First-principles data

formula, symmetry, method, remark, highest optical phonon frequency at Γ [1/cm]
GdMgAsO, No. 129, MACE-MPA-0 (machine-learned potential), without LO-TO splitting, 432